CdBrF (space group P2_1/m, no. 11) was studied in r2SCAN+rVV10, where its in-plane effective electron mass m*_e,∥ equals 0.35 mₑ, its electron effective mass for density of states calculations equals 0.35 mₑ, its effective density of states in the conduction band at room temperature equals 5.3e+18 per cm³, its energy separation to the next conduction band equals 2.28 eV, its effective mass of a hole (m*_h) equals 1.2 mₑ and its hole effective mass parallel to the layers equals 0.84 mₑ. orthorhombic Bi2Se3 was studied in r2SCAN+rVV10, where its in-plane effective electron mass m*_e,∥ equals 0.39 mₑ, its electron effective mass for density of states calculations equals 0.98 mₑ, its effective density of states in the conduction band at room temperature equals 2.4e+19 per cm³, its energy separation to the next conduction band equals 0.04 eV, its effective mass of a hole (m*_h) equals 1.0 mₑ and its hole effective mass parallel to the layers equals 0.76 mₑ. In experiments on Bi2Se3 (R-3m), the hole mass is 0.25 m_e (density-of-states, from transport). Within r2SCAN+rVV10, V2O5 (space group P21/c) is found to have an in-plane effective electron mass m*_e,∥ of 0.80 mₑ, an electron effective mass for density of states calculations of 1.3 mₑ, an effective density of states in the conduction band at room temperature of 3.7e+19 per cm³, an energy separation to the next conduction band of 0.04 eV, an effective mass of a hole (m*_h) of 5.2 mₑ and a hole effective mass parallel to the layers of 4.3 mₑ. CdSb6S8I4 (space group P-1, no. 2) was studied in r2SCAN+rVV10, where its in-plane effective electron mass m*_e,∥ equals 0.30 mₑ, its electron effective mass for density of states calculations equals 0.33 mₑ, its effective density of states in the conduction band at room temperature equals 4.8e+18 per cm³, its energy separation to the next conduction band equals 0.40 eV, its effective mass of a hole (m*_h) equals 0.94 mₑ and its hole effective mass parallel to the layers equals 0.74 mₑ. CuCdBr4 (copper cadmium bromide) (space group P2_1/c, no. 14) was studied in r2SCAN+rVV10, where its in-plane effective electron mass m*_e,∥ equals 15 mₑ, its electron effective mass for density of states calculations equals 11 mₑ, its effective density of states in the conduction band at room temperature equals 9.5e+20 per cm³, its spacing of the two lowest conduction bands in the spin channel of the CBM equals 0.00 eV, its effective mass of a hole (m*_h) equals 3.4 mₑ and its hole effective mass parallel to the layers equals 2.6 mₑ. Within r2SCAN+rVV10, ordered In0.5Al0.5F3 (space group C2/m, no. 12) is found to have an in-plane effective electron mass m*_e,∥ of 0.56 mₑ, an electron effective mass for density of states calculations of 0.60 mₑ, an effective density of states in the conduction band at room temperature of 1.2e+19 per cm³, an effective mass of a hole (m*_h) of 5.0 mₑ, a hole effective mass parallel to the layers of 7.5 mₑ and a hole density-of-states effective mass of 11 mₑ. MnGeS4 (space group C2/m, no. 12) was studied in r2SCAN+rVV10, where its in-plane effective electron mass m*_e,∥ equals 0.54 mₑ, its electron effective mass for density of states calculations equals 1.6 mₑ, its effective density of states in the conduction band at room temperature equals 5.3e+19 per cm³, its spacing of the two lowest conduction bands in the spin channel of the CBM equals 0.64 eV, its effective mass of a hole (m*_h) equals 0.86 mₑ and its hole effective mass parallel to the layers equals 3.4 mₑ. Within DFT-r2SCAN, SrCaSn(PO4)2 (space group P2_1/m, no. 11) is found to have an in-plane effective electron mass m*_e,∥ of 1.3 mₑ, an electron effective mass for density of states calculations of 4.5 mₑ, an effective density of states in the conduction band at room temperature of 2.4e+20 per cm³, an energy separation to the next conduction band of 0.00 eV, an effective mass of a hole (m*_h) of 12 mₑ and a hole effective mass parallel to the layers of 8.1 mₑ. ZnAs2F8 (space group C2/c) was studied in r2SCAN+rVV10, where its in-plane effective electron mass m*_e,∥ equals 0.85 mₑ, its electron effective mass for density of states calculations equals 1.7 mₑ, its effective density of states in the conduction band at room temperature equals 5.8e+19 per cm³, its energy separation to the next conduction band equals 0.41 eV, its effective mass of a hole (m*_h) equals 6.9 mₑ and its hole effective mass parallel to the layers equals 5.3 mₑ. Within r2SCAN+rVV10, C14H14N2Na2O5 (space group Pc) is found to have an in-plane effective electron mass m*_e,∥ of 4.9 mₑ, an electron effective mass for density of states calculations of 4.7 mₑ, an effective density of states in the conduction band at room temperature of 2.5e+20 per cm³, an energy separation to the next conduction band of 0.03 eV, an effective mass of a hole (m*_h) of 6.3 mₑ and a hole effective mass parallel to the layers of 4.2 mₑ. Within r2SCAN+rVV10, SrPb2O2Cl2 (space group C2/m, no. 12) is found to have an in-plane effective electron mass m*_e,∥ of 0.53 mₑ, an electron effective mass for density of states calculations of 0.95 mₑ, an effective density of states in the conduction band at room temperature of 2.3e+19 per cm³, an energy separation to the next conduction band of 0.23 eV, an effective mass of a hole (m*_h) of 3.2 mₑ and a hole effective mass parallel to the layers of 7.8 mₑ. Within r2SCAN+rVV10, RbHg3Cl7 (space group C2/m) is found to have an in-plane effective electron mass m*_e,∥ of 0.45 mₑ, an electron effective mass for density of states calculations of 0.55 mₑ, an effective density of states in the conduction band at room temperature of 1e+19 per cm³, an energy separation to the next conduction band of 1.20 eV, an effective mass of a hole (m*_h) of 1.8 mₑ and a hole effective mass parallel to the layers of 3.0 mₑ. Co(SCN)2 (space group C2/m, no. 12) was studied in r2SCAN+rVV10, where its in-plane effective electron mass m*_e,∥ equals 4.9 mₑ, its electron effective mass for density of states calculations equals 5.7 mₑ, its effective density of states in the conduction band at room temperature equals 3.4e+20 per cm³, its spacing of the two lowest conduction bands in the spin channel of the CBM equals 0.11 eV, its effective mass of a hole (m*_h) equals 3.1 mₑ and its hole effective mass parallel to the layers equals 2.1 mₑ. Within r2SCAN+U+rVV10, LiFe3Cl8 (lithium iron chloride) (space group C2/m, no. 12) is found to have an in-plane effective electron mass m*_e,∥ of 11 mₑ, an electron effective mass for density of states calculations of 18 mₑ, an effective density of states in the conduction band at room temperature of 1.9e+21 per cm³, a spacing of the two lowest conduction bands in the spin channel of the CBM of 0.00 eV, an effective mass of a hole (m*_h) of 6.0 mₑ and a hole effective mass parallel to the layers of 4.0 mₑ. Within r2SCAN+U+rVV10, CaCr2F12 (calcium chromium fluoride) (space group P-1, no. 2) is found to have an in-plane effective electron mass m*_e,∥ of 13 mₑ, an electron effective mass for density of states calculations of 5.8 mₑ, an effective density of states in the conduction band at room temperature of 3.5e+20 per cm³, a spacing of the two lowest conduction bands in the spin channel of the CBM of 0.01 eV, an energy offset to the CBM of the other spin channel of 0.87 eV and an effective mass of a hole (m*_h) of 24 mₑ. Na(H2SeO3)(HSeO3) (space group Pc) was studied in DFT-r2SCAN, where its in-plane effective electron mass m*_e,∥ equals 1.8 mₑ, its electron effective mass for density of states calculations equals 4.9 mₑ, its effective density of states in the conduction band at room temperature equals 2.7e+20 per cm³, its energy separation to the next conduction band equals 0.00 eV, its effective mass of a hole (m*_h) equals 7.6 mₑ and its hole effective mass parallel to the layers equals 6.6 mₑ.